At the r²SCAN level, the vacancy-boron pair (VO–BMg) in B1 MgO (charge +3, Cs symmetry, local vibrational mode: the 3rd highest of 4, mostly of atoms other than the defect's B) (remark: its lab check passed, but had no case like this) shows a ¹¹B→¹⁰B isotope shift of the harmonic frequency for the defect's B atom of 1.8 cm⁻¹.

At the r²SCAN level, the nitrogen-germanium pair (NO–GeLa) in hexagonal La₂O₃ [P-3m1] (charge +2, at a 4-fold site of O, C1 symmetry, local vibrational mode: the highest of 3 found about its light atoms, an asymmetric O-N-Ge stretch) (remark: its lab check passed, but had no case like this; further local modes may be missing) shows a Δω_harm (¹⁴N → ¹⁵N at the defect N) of -16.9 cm⁻¹ and a harmonic isotopic shift on replacing ¹⁶O with ¹⁸O at a site 1.51 Å from the defect's N of -13.5 cm⁻¹.

At the r²SCAN level, interstitial O next to interstitial O in β-Si3N4 [P63/m] (charge -1, C1 symmetry, local vibrational mode: the only one, mainly a stretch of N-N) shows a Δω_harm (¹⁴N → ¹⁵N at the defect N) of -23.1 cm⁻¹ and a ¹⁴N → ¹⁵N isotope shift of the harmonic frequency for an N atom 1.37 Å from the defect N atom of -15.5 cm⁻¹.

At the r²SCAN level, the hydrogen-boron pair (Hᵢ–B_Si) in 4H-CSi (4H polytype, charge 0, C3v symmetry, local vibrational mode: the highest of 3, mainly a stretch of C-H) shows a Δω_harm (H→D at the defect) of -830.1 cm⁻¹, a ν(H)/ν(D) (harmonic, H → D at the defect) of 1.371 and a Δν_harm (¹²C→¹³C, one C at 1.09 Å from defect H) of -7.0 cm⁻¹.